Computed values

* InHgO [P4/mmm, no. 123]: MS2 electronic density of states near the Fermi level (within about 0.2 eV) 0.385 states/eV per atom
* Sn3CGe2 [P3m1, no. 156]: GGA-PBEsol (remark: doubtful) electronic density of states near the Fermi level (within about 0.2 eV) 0.120 states/eV per atom
* Hg2TeS [R-3m, no. 166], in the unit cell of Ga2TeS: GGA-PBEsol electronic density of states near the Fermi level (within about 0.2 eV) 0.488 states/eV per atom, avg. Fermi velocity vF 6.857 10⁵ m/s
* NbW2S6, freestanding sheet: GFN1-xTB (tight binding) electronic density of states near the Fermi level (within about 0.2 eV) 0.633 states/eV per atom
* SiC [Imm2, no. 44]: optB88-vdW electronic density of states near the Fermi level (within about 0.2 eV) 0.197 states/eV per atom
* C15 NaPt2, at a pressure of 2.5 GPa: optB88-vdW electronic density of states near the Fermi level (within about 0.2 eV) 0.398 states/eV per atom
* SrCaCd4Bi4 [P2/m, no. 10], +3% (001) biaxial strain: GGA-PBEsol (remark: doubtful: the average over energy may be far from the value at the Fermi level itself, and can even change the other way) electronic density of states near the Fermi level (within about 0.2 eV) 0.048 states/eV per atom
* NaCl-type SnAs: optB86b-vdW electronic density of states near the Fermi level (within about 0.2 eV) 0.345 states/eV per atom, avg. Fermi velocity vF 13.96 10⁵ m/s
* PtNi3 [Pmmm, no. 47]: GGA-PBEsol electronic density of states near the Fermi level (within about 0.2 eV) 1.572 states/eV per atom, avg. Fermi velocity vF 2.297 10⁵ m/s, DOS spin polarization near EF -72.06 %, maximum atom-resolved spin moment 0.696 Bohr magnetons
* NbSnSe4, freestanding sheet, in the unit cell of NbSnS4: r²SCAN electronic density of states near the Fermi level (within about 0.2 eV) 0.385 states/eV per atom
* AlCu [P4/nmm, no. 129]: GGA-PBEsol electronic density of states near the Fermi level (within about 0.2 eV) 0.248 states/eV per atom, energy relative to the CsCl-type phase 21.91 meV atom⁻¹
* Mn2Fe2PtNi3 [Amm2, no. 38], -0.5% [100] uniaxial strain: WC electronic density of states near the Fermi level (within about 0.2 eV) 0.925 states/eV per atom, DOS spin polarization near EF -24.60 %, maximum atom-resolved spin moment 3.056 Bohr magnetons